* Cl_Si substitutional defect at the coincidence-site interface of B20-type CoSi(001) and Ti-terminated TiN(111), area per solute 1.15 nm², supercell with 6:15 surface cells, rotation angle 0°, in-plane strains in TiN of 1.5% and -2.4%: RPBE (remark: the same calculation in r2SCAN missed its lab check; an idealized interface, with no sites tried inside the TiN; the interface was relaxed in a higher electronic state; the conductor would break within itself first) Rice-Wang change in work of separation per solute atom, solute on the CoSi fracture surface (negative if embrittling) -2.43 eV
* the reaction NHN* → N2* + H* on Mo(110): harmonic transition-state theory on RPBE//rev-vdW-DF2 lg(k<sub>fwd</sub>/s⁻¹) at 200 °C 2.4, lg(k<sub>fwd</sub>/s⁻¹) at 300 °C 4.3, lg(k<sub>fwd</sub>/s⁻¹) at 400 °C 5.7, log10 of the reverse rate constant in s⁻¹ at 300 °C, per site at unit coverages -0.2